Task: estimate the r2SCAN result for La3SiN4F [Pnma].
Answer: rate of change of the band gap with pressure 16.6 meV/GPa, computed dE_g/d ln V -2.22 eV, computed direct-gap volume deformation potential aV -1.31 eV and bulk modulus 134 GPa

Task: estimate the r2SCAN result for BaSrYNbO6 [P-1].
Answer: me* at 3° from [110] 0.62 m₀, electron effective mass along a direction 2° from [001] 0.79 m₀ and effective electron mass m*e (∥ [1−10]) 3.7 m₀

Task: estimate the HSE06 result for C10H8Cl2CoN2 [P-1].
Answer: computed E_gap 3.25 eV

Q: What does r2SCAN give for PbPdSi(P2O7)2 [P2_1/m]?
A: The rate of change of the band gap with pressure is 30.9 meV/GPa, the computed dE_g/d ln V is -1.89 eV, the computed direct-gap volume deformation potential aV is -2.19 eV and the bulk modulus is 61.0 GPa.

Q: What does r2SCAN+rVV10 shifted to the HSE06 gap give for K2ZrBr2Cl4 [C2/m]?
A: The absorption threshold for vertical transitions at α = 1 μm⁻¹ is 4.52 eV, the computed absorption onset energy minus bandgap is 0.02 eV, the absorption threshold for vertical transitions at α = 10 μm⁻¹ is 4.61 eV, the 589 nm absorption coefficient due to k-conserving transitions is 0.00 per μm and the ideal solar conversion efficiency of a 0.5 micron thick PV cell without phonon-assisted absorption is 0.0 %.

Q: What does r2SCAN+rVV10 give for NH4CaBr3 [P2_1]?
A: The distance to the convex hull is 0.0 meV atom⁻¹, the atomization energy per atom is 3.48 eV atom⁻¹ and the density is 3.05 g/cm^3.

Q: What does r2SCAN+rVV10 give for Pb3OSeS [P2_1/m]?
A: The enthalpy of formation is -0.85 eV atom⁻¹.

Q: What does r2SCAN give for K2(OH)Br [P2_1/m]?
A: The shear modulus is 9.7 GPa, the Young's modulus of elasticity is 24.7 GPa, the Poisson's ratio is 0.28, the density is 2.54 g/cm^3, the bulk modulus is 18.6 GPa and the elastic anisotropy (universal index) is 1.3.